Calculated properties

TaRu2Rh in P4/mmm, neutral Ta-on-Ru antisite, 32-atom cell by r2SCAN -> average outward movement of the atoms coordinating the defect site 0.056 Å, largest displacement of a host atom 0.179 Å
AsSc₅Te₅ in C2/m, neutral tellurium-on-scandium antisite (TeSc) (site 1 of 3), 33-atom host supercell by PBEsol -> average DOS within approximately ±0.4 eV of the Fermi level 0.334 states/eV per atom
CaCl₃Cs₂I in Immm by r2SCAN -> calculated VBM–CBM gap 4.98 eV
CoRhRu in P3m1, neutral ruthenium-on-cobalt antisite (RuCo), 27-atom host supercell by HSE06 (remark: doubtful) -> M_tot per cell 24.77 Bohr magnetons
AgCoY₄ in C2/c, (010) facet, 12.1 Å thick film by HISS -> calculated VBM–CBM gap 0.00 eV
Ca₂CuGa₄Pt₃ in P4̄m2, substitutional sodium impurity at the calcium site (NaCa), 1 out of 8 by r2SCAN -> a-axis length 4.240 Å, c 10.29 Å, ⟨d⟩ from the doped site to its 16 NNs 3.283 Å, lattice volume change on a per-atom basis -0.263 %
CoCu2 in P2/m by r2SCAN -> atomic volume 11.3 Å³ per atom
Mo₉NiSi₆ in C2, neutral vacancy on the silicon sublattice (VSi) (next to 9 Mo and 1 Ni), 32-atom host supercell by PBEsol -> average DOS within approximately ±0.4 eV of the Fermi level 0.646 states/eV per atom
C₂SiV₄ in Cmcm, neutral vacancy on the vanadium sublattice (v(V)) (3-fold site), 42-atom host supercell by SOGGA -> average DOS within approximately ±0.4 eV of the Fermi level 0.597 states/eV per atom
C₂N₂H₅Cl in Cmc2₁, 2D form, 3-layer by vdW-DF-cx -> calculated smallest direct gap 3.366 eV
ZrAl3 in C2/m, Sc substituting for Zr, 1 in 8 by r2SCAN -> substitution energy E_sub 0.27 eV
AgCuOTe in P4/nmm, (100) facet, 5.6 Å thick film by MACE-MPA-0 (machine-learned potential) -> surface energy 0.32 J m-2
TaMo3ReS10 in Cm, sheet, 2 layers by HSE12s (remark: doubtful) -> IP 5.51 eV
purple plague (AuAl₂), (311) facet, 16.3 Å thick film by PBEsol -> vacuum work function 4.64 eV
Pt2Co5Rh3Ni6 in C2 by PBEsol -> magnetic moment per atom 0.99 μ_B/atom
Rh2NiAl3 in P4/mmm, (110) surface, 8.4 Å film by r2SCAN -> vacuum work function 4.85 eV
LaO₅TiY in P1 by HSE06 -> a-axis length 5.359 Å, b 6.174 Å, c 7.536 Å
Cl₂Fr₃H in P3̄m1, substitutional cesium impurity at the francium site (CsFr) (next to 3 Cl and 3 H), 1 out of 12 by HSE06 (remark: doubtful: it includes the strain energy of another functional's geometry) -> substitution energy E_sub -0.16 eV
orpiment (As2S3) in P21/c, Te substituting for S (site 1 of 3), 1 in 24 by r²SCAN+D3(BJ) -> a-axis length 4.318 Å, b 9.652 Å, c 12.27 Å, ⟨d⟩ from the doped site to its 2 NNs 2.630 Å, lattice volume change on a per-atom basis 1.658 %
CuBiSF2 in Cmcm, (110) surface, 14.7 Å film by PET-OMAD-S (machine-learned potential) -> surface energy 0.31 J m-2
Hg₂MgS₄Zn in R3m, (112̄0) facet, 4.0 Å thick film by PBEsol -> IP 5.93 eV
Ta4NbCN4 in P3m1 by HSE06 -> average DOS within approximately ±0.4 eV of the Fermi level 0.238 states/eV per atom
strontium peroxide, slab model of the (100) surface, thickness ≈ 10 Å, Se substituted for the outermost O by PBEsol -> IP 5.04 eV
CrMoW in P4/nmm, (100) facet, 6.1 Å thick film by r2SCAN -> surface energy 3.63 J m-2
Cr₂W, slab model of the (101̄0) surface, thickness ≈ 8 Å, Fe substituted for the outermost Cr by PBEsol -> vacuum work function 4.71 eV
BiCuS₂ in R3̄m, (112̄0) facet, 10.4 Å thick film by LDA -> calculated smallest direct gap 0.535 eV; vs expt.: bulk BiCuS2 (Pnma): band gap 1.65 eV
CoCu₁₀Ni₅ in Cmmm by PBEsol -> average DOS within approximately ±0.4 eV of the Fermi level 1.007 states/eV per atom, spin polarization near the Fermi level -31.78 %, largest on-site spin moment 1.521 Bohr magnetons, Ni₃Cu₅–Co₃Cu₅ mixing energy (Fmmm endmembers as reference) 10.15 meV atom⁻¹
BaPo₄Sr₃ in Pm3̄m by PET-MAD-S 1.6 (machine-learned potential) -> formation energy -1.79 eV atom⁻¹
Au₅Eu in P6/mmm, substitutional strontium impurity at the europium site (SrEu), 1 out of 6 by PBEsol -> average DOS within approximately ±0.4 eV of the Fermi level 1.346 states/eV per atom, spin polarization near the Fermi level 75.08 %, M_tot per cell 34.85 Bohr magnetons, largest on-site spin moment 6.809 Bohr magnetons
SbAt3 in R-3, sheet, 3 layers by HSE06+D3(BJ) -> calculated smallest direct gap 2.000 eV
La₆LuO₂Y in Pmma by HSE12s -> calculated VBM–CBM gap 0.00 eV
BiLuO₄ in P2/c, (001) facet, 10.8 Å thick film by PBEsol -> calculated VBM–CBM gap 0.84 eV